HSE06 run on Bi₃PtBa (space group Pmn2₁) (remark: doubtful: it includes the strain energy of another functional's geometry) finished: energy of formation = -0.57 eV/atom